Crystal  Symmetry  System  Theory  Mean atomic volume [Å³ per atom]
ordered Cs0.25Rb0.25K0.5I  P2/m, monoclinic  -  r2SCAN+rVV10  48
In2GaAl3P6  P31m, trigonal  -  r2SCAN  22
Cu2Te2S  C2/m, monoclinic  +3% (001) biaxial strain  r2SCAN+SOC  23
TaAu  Cmme, orthorhombic  -  LDA  17
Lu2Y2GaN5  R-3m  -  SevenNet-l3i5 (machine-learned potential)  13
ordered Sc0.2In0.8N  I-4m2, tetragonal  -  TM  15
MgHf2Au3  P4/mmm, tetragonal  10 GPa  optB86b-vdW  17
MgHg2S3  Immm, orthorhombic  -  HSE06  20
PbGe9  Cm, monoclinic  -  r2SCAN+rVV10  24
Pb4SnS3Se2  Imm2, orthorhombic  -1% (100) biaxial strain  r2SCAN  27
Li3BiSe3S  Cm, monoclinic  -  PET-MAD-S 1.6 (machine-learned potential)  25
Sr2SH2  I4/mmm, tetragonal  -  HSE06  19
ordered HgS0.75Se0.25  Pmn2_1, orthorhombic  -  r2SCAN  27
Ti3RuCoCu  P4mm, tetragonal  -  HSE06  14
Ag2GeTe2S  Cmc21  -  HSE06  28
LiTlCl2  Cmcm, orthorhombic  -  SevenNet-l3i5 (machine-learned potential)  27